Calculated properties

PBE+D3(BJ) predicts that NaLiSe2 (P63/mmc) has a harmonic average of the effective mass of holes over crystal directions of 0.648 mₑ. DFT-LDA predicts that rock-salt CaTe has a harmonic average of the effective mass of holes over crystal directions of 0.301 mₑ. r2SCAN meta-GGA gives Al2LaSbO6 (P4/mmm) (2/2 superlattice) (remark: doubtful) a harmonic average of the effective mass of holes over crystal directions of 1.054 mₑ. DFT (PBE) predicts that InGa2AlAs2P2 (Pm) (2/2 superlattice) has a harmonic average of the effective mass of holes over crystal directions of 0.171 mₑ. LDA+SOC predicts that B1 CsCl (remark: doubtful) has a harmonic average of the effective mass of holes over crystal directions of 1.649 mₑ. DFT (PBE) predicts that RbNbO3 (P4mm) (remark: doubtful) has a harmonic average of the effective mass of holes over crystal directions of 1.655 mₑ. DFT (PBEsol) gives Ga4P2AsSb (I-4) a harmonic average of the effective mass of holes over crystal directions of 0.145 mₑ. DFT (PBEsol) gives AlGaAs2 (P3m1) (3/3 superlattice) a harmonic average of the effective mass of holes over crystal directions of 0.167 mₑ. DFT (PBE) predicts that Cs2CdPbBr3Cl3 (R-3m) (2/2 superlattice) has a harmonic average of the effective mass of holes over crystal directions of 0.597 mₑ. PBEsol+D3(BJ) gives MgSn2I3Br3 (P31m) (1/1 superlattice) a harmonic average of the effective mass of holes over crystal directions of 0.469 mₑ. DFT (PBE) gives GaAlSe3 (Cc) a harmonic average of the effective mass of holes over crystal directions of 1.182 mₑ. r2SCAN meta-GGA predicts that Pb2Cd2Se2TeS (Pc) (2/2 superlattice) has a harmonic average of the effective mass of holes over crystal directions of 0.665 mₑ. DFT (PBEsol) predicts that Cd4S2TeSe (I-42m) has a harmonic average of the effective mass of holes over crystal directions of 0.175 mₑ. DFT (PBEsol) predicts that CdHg2Zn3S6 (Cm) has a harmonic average of the effective mass of holes over crystal directions of 0.219 mₑ. r2SCAN meta-GGA predicts that AgNbO3 (R-3c) has a harmonic average of the effective mass of holes over crystal directions of 1.715 mₑ. WC predicts that ScInGaN3 (Imm2) has a harmonic average of the effective mass of holes over crystal directions of 0.469 mₑ.